DFT results

Crystal, Space group, System, Functional, E_vac − E_F [eV]
ScIn₂AlN₄ (100) surface, I4̄, 7.2-Å-thick slab, r2SCAN+D3(BJ), 5.55
Rb3O4F, I4/mmm, "(100) surface, 4.0 Å film", DFT (LDA), 3.70